| Crystal | Symmetry | System | Theory | Remark | Result |
|---|---|---|---|---|---|
| AlScInN3 | P3m1 | v_N (q = 0) defect (next to 3 In and 3 Sc), 24-atom cell | AM05 | doubtful: the moment doesn't fit the electron count, so bands are partly filled on this k-mesh | net spin moment of the cell 0.805 μB; largest spin moment on one atom 0.141 μB |
| HfSiO4 | F-43m | Ag_Si defect, 1 in 4 | LDA | - | net spin moment of the cell 1 μB; largest spin moment on one atom 0.203 μB |
| TiSiC2 | P1 | v_Si (q = 0) defect (site 2 of 4), 48-atom cell | revPBE | doubtful: the moment doesn't fit the electron count, so bands are partly filled on this k-mesh | net spin moment of the cell 1.412 μB; largest spin moment on one atom 0.225 μB |
| MoS2 | - | Sb_S defect in a sheet, 4.17% Sb | HSE03 | - | net spin moment of the cell 1 μB; largest spin moment on one atom 0.163 μB |
| MgHgS2 | R3m | N_S defect (next to 1 Hg and 3 Mg), under +1.5% of biaxial strain in the (0001) plane ({111} on the underlying cubic axes), 25% N | r2SCAN | - | net spin moment of the cell 1 μB |
| In2CS | R3m | v_In (q = 0) defect (4-fold site), 28-atom cell | LDA | - | net spin moment of the cell 1.044 μB; largest spin moment on one atom 0.712 μB |
| Ba2ZrTiO6 | Pmm2 | In_Ti defect, 1 in 4 | PBEsol | doubtful: the moment doesn't fit the electron count, so bands are partly filled on this k-mesh | net spin moment of the cell 0.734 μB; largest spin moment on one atom 0.066 μB |
| SrInAs | P3m1 | Na substituting for Sr, 16.7% Na | LDA | doubtful | net spin moment of the cell 0.218 μB; largest spin moment on one atom 0.014 μB |
| orthorhombic perovskite LaCrO3 | - | N_O defect (site 2 of 2), 8.33% N | LDA | not the ground state; doubtful: the moment doesn't fit the electron count, so bands are partly filled on this k-mesh | net spin moment of the cell 10.71 μB; largest spin moment on one atom 2.109 μB |
| rock-salt AgBr | Fm-3m | neutral Ag vacancy, 32-atom cell | PBE | doubtful | net spin moment of the cell 0.168 μB; largest spin moment on one atom 0.016 μB |
| In3Ga2Al3N8 | Pm | C_N defect (site 5 of 8), 6.25% C | r2SCAN+D4 | - | net spin moment of the cell 1 μB; largest spin moment on one atom 0.328 μB |
| PbCl2 | Fm-3m | v_Pb (q = 0) defect, 24-atom cell | PBEsol | doubtful: the moment doesn't fit the electron count, so bands are partly filled on this k-mesh | net spin moment of the cell 1.579 μB; largest spin moment on one atom 0.118 μB |
| SnSi3C4 | P3m1 | Sc_Sn defect, under +1.5% of biaxial strain in the (0001) plane (on the ordered crystal's own axes), 1 in 4 | LDA | doubtful: the moment doesn't fit the electron count, so bands are partly filled on this k-mesh | net spin moment of the cell 0.582 μB; largest spin moment on one atom 0.068 μB |
| SiGe5N8 | Cc | v_N (q = 0) defect (site 5 of 8), 28-atom cell | PBEsol | doubtful | net spin moment of the cell 0.499 μB; largest spin moment on one atom 0.046 μB |
| rhombohedral perovskite BiAlO3 | - | Sn_Bi defect, 1 in 8 | LDA | - | net spin moment of the cell 1 μB; largest spin moment on one atom 0.530 μB |
| 3C-SiC | F-43m | N substituting for C, 1 in 27 | r2SCAN | doubtful | net spin moment of the cell 0.297 μB; largest spin moment on one atom 0.003 μB |